Relaxed structures from a DFT study of interstitial F at the Ga core of the 30° Shockley partial in GaSb (F-43m)

They can include metastable forms and reference structures, such as a clean host or a free molecule. Learned potentials proposed many of the starting structures, and made any amorphous part.

The defect in the dipole's cell (FGa288Sb288, charge -1), relaxed in r2SCAN:
577
Lattice="23.1983 -21.2788 1.0439 21.9976 21.2788 -0.9209 0 0 17.3492" pbc="T T T"
Sb 13.52 10.175 -0.381
Ga 31.075 11.063 -0.316
Sb 18.606 6.633 -0.187
Sb 26.129 6.623 -0.158
Ga 21.113 7.511 -0.153
Ga 28.62 7.511 -0.213
Sb 21.087 10.167 -0.171
Sb 28.591 10.16 -0.223
Ga 23.59 11.048 -0.165
Ga 16.041 11.053 -0.243
Sb 16.072 13.72 -0.221
Ga 26.092 14.59 -0.164
Sb 23.709 3.082 -0.065
Ga 18.675 3.979 -0.107
Ga 26.197 3.971 -0.091
Sb 23.593 13.703 -0.133
Ga 18.593 14.596 -0.143
Sb 26.121 17.244 -0.085
Sb 18.661 17.254 -0.058
Ga 21.18 18.156 -0.028
Sb 21.348 -0.453 0.082
Ga 16.464 0.447 0.078
Ga 23.837 0.431 0.06
Sb 19.006 -3.988 0.236
Ga 21.499 -3.104 0.201
Sb 14.021 -0.486 0.175
Ga 14.04 -3.144 0.32
Ga 29.049 -3.106 0.282
Sb 31.692 -7.511 0.437
Ga 11.609 -6.823 0.505
Ga 34.211 -6.572 0.549
Sb 11.627 -4.212 0.516
Sb 34.233 -3.885 0.46
Sb 9.08 -7.584 0.638
Ga 6.608 -3.13 0.773
Ga 36.782 -3.04 0.943
Sb 6.647 -0.456 0.928
Ga 4.212 0.479 1.031
Sb 44.59 -0.457 1.165
Ga 42.113 0.448 1.223
Sb 4.559 3.117 1.281
Sb 37.001 -0.405 1.443
Ga 7.115 3.981 1.353
Sb 7.179 6.642 1.469
Ga 37.309 4.051 1.613
Sb 37.355 6.691 1.655
Ga 9.717 7.495 1.691
Sb 12.366 3.036 1.844
Sb 34.829 3.217 1.825
Ga 32.344 7.596 1.819
Sb 32.335 10.226 1.836
Ga 12.256 11.092 1.761
Sb 14.811 6.628 1.873
Sb 29.882 6.64 1.944
Sb 17.314 10.171 1.937
Sb 10.363 -0.671 2.015
Ga 14.866 3.969 1.975
Ga 29.944 3.984 2.012
Sb 22.374 6.625 2.024
Ga 17.326 7.512 1.966
Ga 24.872 7.506 2.012
Sb 24.841 10.159 1.999
Ga 27.337 11.042 1.955
Ga 19.826 11.051 1.996
Sb 19.844 13.709 2.027
Sb 27.331 13.691 1.986
Ga 22.352 14.596 2.047
Sb 19.947 3.089 2.085
Sb 27.461 3.09 2.079
Ga 22.445 3.971 2.094
Sb 22.405 17.252 2.131
Ga 24.91 18.152 2.111
Sb 25.11 -0.459 2.235
Sb 32.538 -0.431 2.154
Ga 27.587 0.437 2.208
Ga 22.757 -17.267 2.329
Sb 17.619 -0.45 2.305
Ga 12.737 0.437 2.291
Ga 20.106 0.442 2.257
Sb 20.252 -18.167 2.363
Sb 22.831 -14.613 2.419
Ga 25.343 -13.729 2.431
Ga 22.829 -6.644 2.443
Sb 22.767 -3.992 2.377
Ga 17.757 -3.102 2.406
Ga 25.266 -3.111 2.384
Ga 17.846 -13.705 2.49
Sb 17.853 -11.058 2.52
Sb 25.367 -11.072 2.465
Ga 20.351 -10.177 2.47
Ga 27.884 -10.194 2.515
Sb 20.328 -7.525 2.459
Sb 27.876 -7.534 2.493
Ga 15.317 -6.657 2.544
Sb 15.276 -4.007 2.496
Sb 30.349 -3.985 2.483
Ga 32.853 -3.05 2.548
Ga 30.391 -6.645 2.578
Ga 10.336 -3.258 2.623
Ga 34.849 0.694 2.626
Sb 32.944 -11.104 2.682
Ga 12.847 -10.208 2.664
Sb 12.835 -7.57 2.699
Sb 35.482 -7.506 2.748
Ga 7.824 -6.712 2.825
Sb 7.841 -4.072 2.888
Ga 38.015 -6.662 2.987
Ga 8.098 0.454 2.993
Sb 38.079 -4.003 3.073
Ga 40.624 -3.13 3.17
Sb 3.058 -0.461 3.206
Ga 0.59 0.456 3.263
Sb 40.933 -0.479 3.398
Ga 38.478 0.383 3.507
Sb 8.424 3.069 3.507
Sb 38.546 3.079 3.717
Ga 36.11 7.569 3.838
Ga 10.993 3.876 3.939
Sb 10.993 6.567 3.89
Ga 33.631 4.183 3.972
Sb 33.589 6.789 3.981
Ga 13.511 7.494 4.016
Sb 13.52 10.173 3.955
Ga 31.083 11.075 4.027
Ga 28.626 7.524 4.116
Sb 28.595 10.174 4.113
Ga 16.042 11.048 4.097
Sb 16.071 13.712 4.12
Sb 16.154 3.088 4.186
Sb 31.217 3.099 4.159
Ga 18.665 3.971 4.234
Ga 26.202 3.975 4.24
Sb 18.598 6.628 4.152
Sb 26.136 6.629 4.18
Ga 21.106 7.51 4.186
Sb 21.086 10.167 4.167
Ga 23.591 11.051 4.172
Sb 23.603 13.709 4.204
Ga 18.591 14.589 4.202
Ga 26.106 14.598 4.173
Ga 31.29 0.419 4.324
Sb 23.715 3.087 4.272
Sb 18.654 17.246 4.292
Sb 26.155 17.256 4.251
Ga 21.17 18.148 4.318
Sb 21.394 -0.452 4.417
Sb 28.819 -0.453 4.405
Ga 16.297 0.445 4.444
Ga 23.875 0.437 4.4
Sb 23.994 -18.162 4.487
Ga 26.515 -17.266 4.504
Ga 21.511 -3.104 4.539
Ga 19.021 -17.267 4.554
Sb 19.086 -14.611 4.635
Sb 26.595 -14.61 4.601
Ga 21.586 -13.722 4.598
Sb 21.601 -11.067 4.633
Ga 24.108 -10.185 4.632
Sb 24.09 -7.529 4.618
Ga 26.601 -6.653 4.647
Ga 19.078 -6.643 4.631
Sb 19.02 -3.992 4.572
Sb 26.543 -3.998 4.571
Ga 29.046 -3.1 4.614
Sb 13.799 -0.481 4.565
Ga 29.121 -13.731 4.672
Sb 29.158 -11.067 4.695
Ga 16.607 -10.176 4.7
Sb 16.585 -7.531 4.696
Ga 14.014 -3.124 4.662
Sb 14.12 -11.079 4.793
Ga 31.684 -10.184 4.825
Sb 31.701 -7.506 4.767
Sb 34.253 -3.88 4.77
Ga 11.545 -6.642 4.853
Ga 34.22 -6.567 4.876
Sb 11.524 -3.976 4.869
Sb 9.069 -7.562 4.982
Ga 6.667 -3.143 5.105
Ga 34.903 0.711 5.149
Ga 36.823 -3.086 5.241
Sb 6.91 -0.479 5.211
Ga 4.409 0.452 5.334
Sb 44.554 -0.464 5.54
Ga 42.097 0.453 5.606
Sb 4.584 3.108 5.611
Sb 37.193 -0.46 5.659
Ga 7.127 3.974 5.674
Sb 7.19 6.639 5.795
Ga 37.351 4.075 5.89
Sb 37.37 6.71 5.98
Ga 9.724 7.494 6.022
Sb 34.884 3.211 6.058
Ga 12.256 11.09 6.096
Sb 12.326 3.021 6.197
Sb 14.799 6.615 6.216
Ga 32.343 7.597 6.17
Sb 32.336 10.228 6.185
Ga 14.844 3.949 6.322
Ga 29.937 3.992 6.297
Sb 29.878 6.647 6.278
Ga 17.318 7.503 6.307
Ga 24.871 7.507 6.345
Sb 17.311 10.165 6.276
Sb 24.838 10.159 6.336
Ga 19.825 11.046 6.336
Ga 27.334 11.039 6.293
Sb 27.324 13.686 6.331
Sb 32.764 -0.37 6.428
Sb 19.949 3.09 6.419
Sb 27.46 3.091 6.415
Ga 22.444 3.973 6.427
Sb 22.373 6.626 6.36
Sb 19.847 13.705 6.367
Ga 22.356 14.595 6.384
Ga 24.919 18.158 6.441
Sb 22.413 17.252 6.467
Sb 17.643 -0.456 6.577
Sb 25.114 -0.456 6.596
Ga 20.12 0.442 6.556
Ga 27.596 0.44 6.566
Sb 20.259 -18.161 6.702
Ga 22.763 -17.262 6.672
Sb 22.771 -3.988 6.72
Ga 17.758 -3.106 6.731
Ga 25.272 -3.108 6.723
Sb 22.832 -14.607 6.757
Ga 17.862 -13.696 6.817
Ga 25.343 -13.717 6.77
Sb 25.372 -11.061 6.802
Ga 20.357 -10.171 6.809
Sb 20.331 -7.52 6.802
Sb 27.89 -7.52 6.827
Ga 22.833 -6.641 6.784
Sb 15.279 -4.013 6.816
Sb 30.379 -3.96 6.806
Ga 32.887 -3.01 6.849
Ga 12.578 0.427 6.789
Sb 17.859 -11.05 6.858
Ga 27.89 -10.182 6.853
Ga 15.322 -6.661 6.868
Ga 30.409 -6.627 6.907
Sb 32.945 -11.105 7.018
Ga 12.848 -10.212 6.958
Sb 12.838 -7.575 6.961
Sb 35.478 -7.508 7.082
Ga 10.306 -3.251 7.148
Ga 7.816 -6.718 7.177
Ga 38.011 -6.673 7.326
Sb 7.817 -4.082 7.264
Sb 38.07 -4.011 7.412
Ga 40.608 -3.128 7.514
Sb 3.104 -0.452 7.483
Ga 7.932 0.478 7.499
Ga 0.628 0.456 7.569
Sb 10.291 -0.663 7.764
Sb 40.847 -0.465 7.757
Ga 38.399 0.494 7.818
Sb 8.386 3.087 7.862
Sb 38.539 3.146 8.042
Ga 33.623 4.067 8.235
Sb 10.984 6.573 8.232
Ga 36.114 7.589 8.162
Ga 10.973 3.886 8.289
Sb 33.623 6.711 8.295
Sb 13.519 10.175 8.291
Ga 13.505 7.497 8.355
Ga 16.042 11.048 8.435
Ga 31.071 11.071 8.366
Sb 16.173 3.084 8.521
Sb 31.182 3.132 8.484
Sb 18.604 6.634 8.49
Sb 26.126 6.627 8.516
Ga 21.111 7.511 8.523
Ga 28.616 7.516 8.45
Sb 21.086 10.166 8.507
Sb 28.589 10.164 8.45
Ga 23.59 11.048 8.511
Sb 16.072 13.714 8.459
Sb 23.594 13.703 8.546
Ga 18.592 14.595 8.538
Ga 26.092 14.589 8.514
Ga 31.428 0.49 8.574
Sb 23.706 3.084 8.607
Ga 18.672 3.98 8.569
Ga 26.192 3.976 8.571
Sb 26.122 17.244 8.594
Sb 18.658 17.256 8.629
Sb 28.935 -0.446 8.714
Ga 23.832 0.433 8.738
Ga 21.18 18.154 8.654
Sb 24.004 -18.162 8.823
Ga 26.526 -17.267 8.834
Sb 14.019 -0.486 8.85
Sb 21.345 -0.452 8.76
Ga 16.46 0.448 8.753
Ga 19.041 -17.257 8.894
Sb 26.599 -14.61 8.931
Ga 21.591 -13.718 8.937
Sb 19.006 -3.987 8.911
Sb 26.563 -3.985 8.906
Ga 21.5 -3.102 8.876
Ga 29.076 -3.1 8.942
Sb 19.088 -14.602 8.972
Ga 29.127 -13.741 9.004
Sb 21.608 -11.062 8.971
Sb 29.158 -11.074 9.03
Ga 16.599 -10.177 9.036
Ga 24.115 -10.18 8.97
Sb 16.57 -7.529 9.036
Sb 24.103 -7.523 8.955
Ga 19.065 -6.639 8.969
Ga 26.614 -6.644 8.981
Ga 14.039 -3.144 8.996
Sb 14.098 -11.048 9.127
Sb 31.694 -7.51 9.104
Sb 34.226 -3.896 9.098
Ga 31.682 -10.189 9.161
Ga 11.609 -6.821 9.181
Ga 34.214 -6.585 9.216
Sb 11.627 -4.21 9.191
Sb 9.079 -7.579 9.319
Ga 6.609 -3.129 9.452
Ga 36.778 -3.133 9.575
Sb 6.65 -0.456 9.611
Ga 4.215 0.478 9.719
Sb 37.105 -0.468 9.934
Sb 44.58 -0.458 9.863
Ga 42.101 0.45 9.933
Sb 4.559 3.117 9.96
Ga 7.115 3.981 10.029
Sb 7.178 6.642 10.144
Ga 37.377 4.095 10.246
Sb 37.365 6.726 10.312
Ga 34.852 0.719 10.406
Sb 34.865 3.308 10.445
Ga 9.716 7.494 10.366
Ga 12.255 11.086 10.435
Sb 12.365 3.037 10.519
Sb 14.81 6.63 10.549
Ga 32.356 7.574 10.477
Sb 32.341 10.21 10.506
Sb 29.88 6.653 10.611
Ga 17.325 7.513 10.644
Sb 17.312 10.173 10.617
Ga 27.337 11.04 10.63
Sb 10.366 -0.672 10.692
Sb 27.45 3.09 10.742
Ga 14.865 3.97 10.651
Ga 29.918 4.004 10.653
Sb 22.372 6.625 10.7
Ga 24.87 7.507 10.687
Sb 24.841 10.159 10.675
Ga 19.825 11.051 10.673
Sb 19.842 13.71 10.706
Sb 27.332 13.689 10.662
Ga 22.35 14.596 10.725
Sb 19.946 3.089 10.759
Ga 22.443 3.972 10.767
Sb 22.404 17.252 10.812
Ga 24.909 18.151 10.79
Sb 25.133 -0.457 10.896
Sb 32.586 -0.455 10.863
Ga 20.1 0.442 10.931
Ga 27.62 0.438 10.852
Sb 20.26 -18.164 11.043
Ga 22.767 -17.265 11.009
Sb 22.774 -3.988 11.05
Sb 17.614 -0.451 10.979
Ga 12.738 0.437 10.966
Sb 22.833 -14.61 11.095
Ga 25.346 -13.726 11.107
Sb 25.371 -11.068 11.14
Ga 20.358 -10.171 11.143
Sb 20.333 -7.521 11.132
Ga 22.835 -6.641 11.115
Ga 17.755 -3.103 11.081
Ga 25.276 -3.108 11.053
Ga 17.866 -13.694 11.157
Sb 17.858 -11.05 11.191
Ga 27.888 -10.19 11.189
Sb 27.884 -7.528 11.166
Ga 15.317 -6.66 11.218
Sb 15.275 -4.009 11.171
Sb 30.367 -3.979 11.154
Ga 32.898 -3.104 11.231
Ga 12.849 -10.213 11.334
Ga 30.403 -6.645 11.251
Ga 10.338 -3.259 11.299
Sb 32.941 -11.105 11.356
Sb 12.835 -7.574 11.373
Sb 35.475 -7.512 11.423
Ga 7.825 -6.711 11.505
Sb 7.843 -4.071 11.565
Ga 38.005 -6.668 11.662
Ga 8.104 0.455 11.67
Sb 38.057 -4.003 11.754
Ga 40.596 -3.123 11.845
Sb 3.049 -0.462 11.89
Ga 0.578 0.454 11.954
Sb 40.795 -0.454 12.068
Ga 38.329 0.495 12.17
Sb 8.425 3.07 12.183
Sb 38.526 3.15 12.401
Ga 36.118 7.559 12.516
Ga 10.994 3.877 12.615
Ga 33.568 4.129 12.633
Sb 10.993 6.568 12.566
Sb 33.601 6.749 12.639
Sb 13.518 10.175 12.632
Ga 13.511 7.495 12.692
Ga 31.09 11.061 12.699
Sb 31.151 3.129 12.828
Sb 18.598 6.627 12.828
Ga 28.627 7.522 12.793
Sb 21.087 10.165 12.842
Sb 28.597 10.171 12.788
Ga 23.591 11.05 12.848
Ga 16.038 11.057 12.774
Sb 16.061 13.726 12.802
Ga 26.107 14.596 12.848
Sb 16.155 3.088 12.861
Sb 23.714 3.085 12.943
Ga 18.666 3.97 12.91
Ga 26.2 3.974 12.913
Sb 26.137 6.627 12.852
Ga 21.106 7.508 12.861
Sb 23.604 13.707 12.88
Ga 18.582 14.6 12.875
Sb 26.158 17.254 12.926
Ga 31.284 0.485 12.99
Sb 18.638 17.26 12.968
Ga 21.157 18.154 12.991
Sb 21.396 -0.454 13.083
Sb 28.833 -0.461 13.057
Ga 16.296 0.445 13.12
Ga 23.88 0.435 13.059
Sb 23.992 -18.164 13.17
Ga 19.035 -17.26 13.233
Ga 26.514 -17.266 13.183
Sb 19.02 -3.994 13.244
Sb 26.548 -3.996 13.244
Ga 21.511 -3.105 13.211
Sb 13.799 -0.482 13.241
Sb 19.082 -14.604 13.313
Sb 26.592 -14.611 13.278
Ga 21.585 -13.72 13.274
Ga 29.118 -13.734 13.347
Sb 21.6 -11.064 13.308
Ga 24.109 -10.184 13.306
Sb 24.092 -7.528 13.292
Ga 26.604 -6.653 13.321
Ga 19.077 -6.645 13.304
Ga 14.014 -3.126 13.337
Ga 29.058 -3.112 13.289
Sb 29.154 -11.071 13.371
Ga 16.605 -10.183 13.374
Sb 16.583 -7.535 13.37
Sb 31.692 -7.515 13.448
Sb 14.116 -11.087 13.466
Ga 31.681 -10.192 13.501
Ga 11.547 -6.647 13.528
Sb 11.525 -3.98 13.544
Sb 34.24 -3.911 13.472
Ga 34.215 -6.596 13.562
Sb 9.073 -7.573 13.656
Ga 6.668 -3.142 13.78
Ga 36.791 -3.089 13.924
Sb 6.914 -0.479 13.885
Ga 4.415 0.452 14.007
Sb 44.488 -0.456 14.206
Sb 37.061 -0.44 14.303
Ga 42.006 0.452 14.286
Sb 4.586 3.107 14.286
Ga 7.129 3.974 14.349
Sb 7.19 6.639 14.47
Ga 37.338 4.088 14.612
Sb 37.361 6.72 14.673
Ga 9.724 7.494 14.698
Sb 34.832 3.313 14.755
Ga 12.256 11.089 14.776
Sb 12.328 3.021 14.872
Sb 14.799 6.616 14.891
Ga 32.357 7.563 14.852
Sb 17.31 10.167 14.949
Sb 32.342 10.202 14.853
Ga 14.845 3.949 14.997
Ga 29.92 3.999 15.021
Sb 22.376 6.623 15.034
Sb 29.878 6.648 14.956
Ga 17.317 7.505 14.981
Ga 24.873 7.504 15.022
Sb 24.84 10.156 15.01
Ga 19.824 11.049 15.007
Ga 27.336 11.035 14.969
Sb 19.845 13.708 15.035
Sb 27.326 13.683 15.005
Sb 32.518 -0.468 15.145
Ga 34.828 0.725 15.089
Sb 19.952 3.088 15.093
Sb 27.449 3.086 15.09
Ga 22.448 3.97 15.103
Ga 22.354 14.597 15.055
Sb 22.411 17.254 15.134
Ga 24.917 18.158 15.11
Ga 20.125 0.44 15.227
Ga 27.589 0.433 15.228
Ga 22.748 -17.267 15.349
Sb 17.646 -0.457 15.25
Sb 25.108 -0.46 15.255
Sb 20.237 -18.166 15.39
Sb 22.822 -14.612 15.435
Ga 25.334 -13.724 15.446
Sb 22.769 -3.991 15.392
Ga 17.758 -3.108 15.404
Ga 25.269 -3.112 15.396
Ga 17.858 -13.695 15.502
Sb 17.856 -11.05 15.535
Sb 25.364 -11.069 15.477
Ga 20.355 -10.173 15.485
Ga 27.882 -10.195 15.529
Sb 20.328 -7.522 15.476
Sb 27.875 -7.535 15.505
Ga 15.322 -6.665 15.543
Ga 22.831 -6.644 15.457
Sb 15.279 -4.016 15.49
Sb 30.349 -3.992 15.497
Ga 12.579 0.427 15.464
Ga 12.849 -10.222 15.637
Sb 12.839 -7.583 15.637
Ga 30.392 -6.653 15.591
Ga 32.864 -3.092 15.568
Sb 32.944 -11.106 15.694
Sb 35.475 -7.51 15.77
Ga 7.818 -6.722 15.848
Ga 10.307 -3.253 15.822
Sb 7.819 -4.085 15.937
Ga 38 -6.645 16.008
Sb 38.045 -3.977 16.113
Sb 3.094 -0.451 16.142
Ga 40.59 -3.112 16.192
Ga 0.616 0.456 16.219
Ga 7.936 0.479 16.171
Sb 10.293 -0.664 16.437
Sb 40.75 -0.448 16.447
Sb 8.388 3.088 16.537
Ga 38.248 0.451 16.589
Sb 38.493 3.116 16.753
F 35.114 0.778 16.894
Sb 10.985 6.574 16.907
Ga 36.101 7.58 16.866
Ga 10.974 3.886 16.964
Ga 33.626 4.065 17.004
Sb 33.608 6.707 17.005
Ga 13.506 7.497 17.03
Sb 16.175 3.083 17.195
Sb 31.179 3.113 17.173
Ga 31.32 0.461 17.309
Sb 28.852 -0.456 17.409
Sb 24 -18.164 17.494
Ga 26.522 -17.268 17.506
Ga 18.995 -17.272 17.576
Sb 26.597 -14.612 17.605
Ga 21.576 -13.727 17.614
Sb 21.599 -11.071 17.647
Ga 24.106 -10.188 17.646
Sb 24.092 -7.532 17.631
Ga 19.064 -6.641 17.645
Sb 26.544 -3.997 17.583
Sb 19.073 -14.614 17.655
Ga 29.125 -13.743 17.678
Sb 29.156 -11.076 17.706
Ga 16.595 -10.179 17.716
Sb 16.569 -7.531 17.712
Ga 26.601 -6.654 17.659
Sb 14.095 -11.054 17.811
Ga 31.681 -10.19 17.838
